Simulation summary

| formula | symmetry | functional | result |
|---|---|---|---|
| orthorhombic CaNi10Zr | Pmmm | r2SCAN | avg. Bader charge (Ca) 1.35 e; avg. Bader charge (Zr) 1.78 e; avg. Bader charge (Ni) -0.31 e |
| orthorhombic Cu5Mg6Rh | Cmmm | r2SCAN | avg. Bader charge (Mg) 1.56 e; avg. Bader charge (Rh) -2.26 e; avg. Bader charge (Cu) -1.42 e |
| ScRuSi2 | Pnma | r2SCAN | avg. Bader charge (Sc) 1.57 e; avg. Bader charge (Ru) -1.20 e; avg. Bader charge (Si) -0.18 e |
| Zr8Sn2Sb | C2/m | r2SCAN | avg. Bader charge (Zr) 0.58 e; avg. Bader charge (Sn) -1.52 e; avg. Bader charge (Sb) -1.59 e |
| tetragonal Cu2SiTe4 | I-42m | r2SCAN+rVV10 | avg. Bader charge (Cu) 0.19 e; avg. Bader charge (Si) 0.75 e; avg. Bader charge (Te) -0.28 e |
| tetragonal Er2Si4Ti3 | P4_12_12 | r2SCAN | avg. Bader charge (Er) 1.46 e; avg. Bader charge (Ti) 1.21 e; avg. Bader charge (Si) -1.63 e |
| SrBiAs | Cmcm | r2SCAN+rVV10 | avg. Bader charge (Sr) 1.40 e; avg. Bader charge (Bi) -0.51 e; avg. Bader charge (As) -0.90 e |
| CaYAgZn | P4mm | r2SCAN | avg. Bader charge (Ca) 1.32 e; avg. Bader charge (Y) 1.52 e; avg. Bader charge (Ag) -1.46 e; avg. Bader charge (Zn) -1.38 e |
| orthorhombic Ni10P6Sr | Cmce | r2SCAN | avg. Bader charge (Sr) 1.49 e; avg. Bader charge (Ni) 0.13 e; avg. Bader charge (P) -0.46 e |
| TiNi9Sn2 | P4/mmm | r2SCAN | avg. Bader charge (Ti) 1.46 e; avg. Bader charge (Ni) -0.29 e; avg. Bader charge (Sn) 0.57 e |
| tetragonal Ga2Ir4MgNi | P4/mmm | r2SCAN | avg. Bader charge (Mg) 1.63 e; avg. Bader charge (Ni) 0.43 e; avg. Bader charge (Ir) -0.92 e; avg. Bader charge (Ga) 0.80 e |
| Zr4MnCu | P4/mcc | r2SCAN | avg. Bader charge (Zr) 0.67 e; avg. Bader charge (Mn) -1.30 e; avg. Bader charge (Cu) -1.37 e |
| orthorhombic La3Ni2Si7 | Cmmm | r2SCAN | avg. Bader charge (La) 1.40 e; avg. Bader charge (Ni) -0.70 e; avg. Bader charge (Si) -0.40 e |
| orthorhombic SrSO3 (strontium sulphite) | Pnma | r2SCAN | avg. Bader charge (Sr) 1.69 e; avg. Bader charge (S) 2.59 e; avg. Bader charge (O) -1.43 e |
| Ra2UZrO6 | Fm-3m | r2SCAN+U | avg. Bader charge (Ra) 1.61 e; avg. Bader charge (U) 2.52 e; avg. Bader charge (Zr) 2.64 e; avg. Bader charge (O) -1.40 e |
| C4H5IN4O2 | P-1 | r2SCAN+rVV10 | avg. Bader charge (C) 0.38 e; avg. Bader charge (H) 0.06 e; avg. Bader charge (O) -0.49 e; avg. Bader charge (N) -0.30 e; avg. Bader charge (I) 0.40 e |